Computed values

| Formula | Space group | Case | Theory | Remark | net magnetization [μ_B/atom] |
|---|---|---|---|---|---|
| IrMo2O6 | P-3m1 | at 10 GPa | DFT-PBEsol | not the ground state | 0.40 |
| Ag3Mn3VS8 | R-3m | - | HLE17 | - | 0.87 |
| NbTiLu2O7 | Cm | - | SCAN | - | 0.09 |
| U2PN2 | I4/mmm | - | DFT (LDA) | - | 0.09 |
| CuCoO4 | Cmmm | on the lattice of IrCuO4 | hybrid DFT (HSE06) | - | 0.67 |
| VPd3 | Pm-3m | -0.5% biaxial strain in the (001) plane | r²SCAN-L | - | 0.34 |
| Al3PtCo4 | P4mm | - | DFT (r2SCAN) | - | 0.71 |
| Pt2V2S6TeSe | Cm | - | HSEsol | - | 0.22 |
| Al2PtCo | P21 | - | DFT-PBEsol | - | 0.15 |
| BiCrBr6 | C2 | - | LAK | - | 0.38 |
| Ni2PdFe2Mn | Pmmm | - | DFT (r2SCAN) | - | 0.00 |
| Cu2MoI6 | R-3 | - | SOGGA | - | 0.22 |
| Mn2Co3Sn | Cmmm | - | optPBE-vdW | - | 1.50 |
| TaMoCo4Al2 | P4/mmm | - | OFR2 | - | 0.62 |
| ErPSe4 | I41/amd | - | HISS | - | 0.50 |
| FeMn5 | Cmmm | - | HSE12s | - | 4.26 |
| beta-O | R-3m | -2% biaxial strain in the (0001) plane | rVV10 | - | 1.00 |
| Fe3CoPtNi7 | Pmmm | -0.5% biaxial strain in the (001) plane | HSE12s | - | 1.54 |
| CrTi3CN | Amm2 | spins 120° spiral | DFT (r2SCAN) | - | 0.00 |
| Sn3ZnPt4Ce2 | P-4m2 | - | DFT (r2SCAN) | - | 0.20 |
| RhKF6 | R-3 | - | DFT (LDA) | - | 0.25 |
| Zn2CuP2O8 | P-1 | -2.4% biaxial strain in the (100) plane | hybrid DFT (HSE06) | - | 0.08 |
| Ga2CuFe | P4/mmm | - | DFT-PBEsol | - | 0.39 |
| CoMoWTi | Imm2 | on the lattice of TiNbMoCo | SOGGA11 | - | 0.20 |
| Mn4Pt4Ni | I4/mmm | - | DFT-PBEsol | not the ground state | 1.62 |
| TiCsI3 | P63/mmc | - | MS-PBEl | - | 0.40 |
| Pt3Co7Fe2 | Cm | - | DFT (r2SCAN) | doubtful: it relaxed to a cell whose proportions differ from the given one's by over 8% | 1.72 |
| Au4Cr | I4/m | spins 120° spiral | DFT (r2SCAN) | - | 0.00 |
| SnRh2U2 | P4/mbm | +1.5% biaxial strain in the (001) plane | DFT-PBEsol | - | 0.45 |
| V2BiF9 | P321 | - | hybrid DFT (HSE06) | - | 0.33 |
| NaFeO6I | P312 | at 5 GPa | PBEsol+U | - | 0.44 |
| InPt2Cr | P4/mmm | +2.4% biaxial strain in the (001) plane | hybrid DFT (HSE06) | doubtful: the run may have ended in a false, metastable or unconverged electronic or spin state | 0.02 |